Computed values

epsilon-tricobalt nitride, non-spin-polarized | r2SCAN | lattice constant a 4.460 Å | lattice constant c 4.282 Å | density 8.589 g/cm³ | mean distance to the nearest neighbour 1.854 Å [measured: Co3N (hexagonal close-packed): density = 7.92 g/cm³]
ScHf2TaC4 (P2/m) | HSE06 | theoretical band gap 0.00 eV
Ru2Ge3 (R-3c), +1% biaxial (10-10) strain at constant perpendicular cell length | r2SCAN | theoretical smallest direct gap 0.362 eV [measured: unstrained Ru2Ge3 (high-temperature, P-4c2): band gap = 0.34 eV (thermal gap)]
HfCo2NiGe2 (P-4m2) | MACE-MPA-0 (machine-learned potential) (remark: without LO-TO splitting) | top optical phonon 223 cm⁻¹